First-principles data

Within optB88-vdW//rev-vdW-DF2, SiH2I2 adsorbed on Si-terminated PtSi(011) (b < a < c) precovered with 15.8 Si nm⁻² (slab cell with a surface area of 1.58 nm²) (remark: the same calculation in rev-vdW-DF2 missed its lab check on clean surfaces; the search may have missed a lower arrangement of the layer; it binds differently on the clean surface) is found to have a ΔE_ads relative to the clean surface (positive = weaker adsorption) of -0.07 eV.

SiH3CH3 on CoSi2(111) with Si termination and an Co precoverage of 5.4 per nm² (slab cell with a surface area of 1.12 nm²) was studied in r2SCAN+rVV10//rev-vdW-DF2 (remark: the same calculation in rev-vdW-DF2 missed its lab check on clean surfaces; may include the slab's own magnetism; an adsorbed state may be short-lived; it may split as it lands; it binds differently on the clean surface), where its ΔE_ads relative to the clean surface (positive = weaker adsorption) equals -1.46 eV.

H2O adsorbed on Rh(111) precovered with 1.3 hfac per nm² (1.57 nm² cell, hfac: hexafluoroacetylacetonate) was studied in optB88-vdW//rev-vdW-DF2 (remark: the same calculation in rev-vdW-DF2 missed its lab check on clean surfaces; the clean surface's cell may differ in width), where its ΔE_ads relative to the clean surface (positive = weaker adsorption) equals -0.57 eV.

Within rev-vdW-DF2, Ti(CH3CH(CH3)O)4 adsorbed on Si-terminated C54-TiSi2(111) precovered with 7.7 CH3 per nm² (slab cell with a surface area of 1.82 nm²) (remark: this method missed its lab check on clean surfaces; the surface itself rearranges; an adsorbed state may be short-lived; the clean surface was searched harder than the layer; it binds differently on the clean surface) is found to have a ΔE_ads relative to the clean surface (positive = weaker adsorption) of 1.11 eV.

MoF5 on CO-precovered Mo(110) (10.7 CO/nm²) (slab cell with a surface area of 1.12 nm²) was studied in rev-vdW-DF2 (remark: this method missed its lab check on clean surfaces; an adsorbed state may be short-lived; it may split as it lands; it binds differently on the clean surface), where its ΔE_ads relative to the clean surface (positive = weaker adsorption) equals 2.63 eV.

Within r2SCAN+rVV10//rev-vdW-DF2, RuCl2(CO)3 on Al-terminated RuAl(100) with 1.9 preadsorbed CH3CH(CH2)CH3 per nm² (slab cell with a surface area of 1.07 nm²) (remark: the same calculation in rev-vdW-DF2 missed its lab check on clean surfaces; it may split as it lands; an adsorbed state may be short-lived) is found to have a ΔE_ads relative to the clean surface (positive = weaker adsorption) of 0.02 eV.

adsorbed SiH2Cl2 on the Si-terminated (10-12) surface of NbSi2 at a preadsorbed Si coverage of 13.7 atoms nm⁻² (slab cell with a surface area of 1.53 nm²) was studied in optB88-vdW//rev-vdW-DF2 (remark: the same calculation in rev-vdW-DF2 missed its lab check on clean surfaces; an adsorbed state may be short-lived; the layer has a lower arrangement that the search missed; it binds differently on the clean surface), where its ΔE_ads relative to the clean surface (positive = weaker adsorption) equals 0.25 eV.

Within RPBE//rev-vdW-DF2, Si2H6 adsorbed on Co/Si-terminated CoSi(100) precovered with 2.6 acac per nm² (1.56 nm² cell, acac: acetylacetonate) (remark: the same calculation in rev-vdW-DF2 missed its lab check on clean surfaces; the surface itself rearranges; the layer rearranges into a higher form than its reference, and a lower one may exist; it may split as it lands; an adsorbed state may be short-lived; the clean surface's cell may differ in width) is found to have a ΔE_ads relative to the clean surface (positive = weaker adsorption) of 1.56 eV.

Within rev-vdW-DF2, Ir(cod)Cp adsorbed on Ir(211) precovered with 7.7 O per nm² (1.82 nm² cell, cod: 1,5-cyclooctadiene) (remark: this method missed its lab check on clean surfaces; it binds differently on the clean surface) is found to have a ΔE_ads relative to the clean surface (positive = weaker adsorption) of 2.02 eV.

Within r2SCAN+rVV10//rev-vdW-DF2, MoOCl4 adsorbed on the silicon-terminated (112) face of tetragonal MoSi2 already covered with 6.5 chlorine atoms per square nanometer (slab cell with a surface area of 1.24 nm²) (remark: the same calculation in rev-vdW-DF2 missed its lab check on clean surfaces; the surface itself rearranges; the layer rearranges into a higher form than its reference, and a lower one may exist; an adsorbed state may be short-lived; it may split as it lands; may include a further rebuilding of the surface; it binds differently on the clean surface) is found to have a ΔE_ads relative to the clean surface (positive = weaker adsorption) of 1.77 eV.

Within rev-vdW-DF2, AlCl3 on Al3Ta(110) with Al termination and an F precoverage of 15.1 per nm² (slab cell with a surface area of 1.4 nm²) (remark: this method missed its lab check on clean surfaces; the surface itself rearranges; the layer rearranges into a lower form than its reference; it may split as it lands; the search may have missed a lower arrangement of the layer; may include a further rebuilding of the surface; it binds differently on the clean surface) is found to have a ΔE_ads relative to the clean surface (positive = weaker adsorption) of 0.88 eV.

Within RPBE//rev-vdW-DF2, WCl6* on N(CH3)2-precovered Si-terminated t-WSi2(112) (3.2 N(CH3)2 per nm²) (slab cell with a surface area of 1.24 nm²) (remark: the same calculation in rev-vdW-DF2 missed its lab check on clean surfaces; it may split as it lands; an adsorbed state may be short-lived) is found to have a ΔE_ads relative to the clean surface (positive = weaker adsorption) of 1.13 eV.